First-principles data

HSE06 hybrid DFT gives MgCaGe (No. 194) a computed energy gap of 0.00 eV.
r2SCAN meta-GGA predicts that La2SSeH2 (No. 164) has an average volume per atom of 19.0 Å3/atom.
PET-OMat-S (machine-learned potential) predicts that GaCu5 (No. 65) (remark: without LO-TO splitting) has a highest Γ-point phonon frequency of 222 1/cm.
r2SCAN meta-GGA gives CuCd5Pd2 (No. 65) a near-Fermi-level density of states (DOS, window half-width ≈ 0.2 eV) of 0.299 states/eV per atom.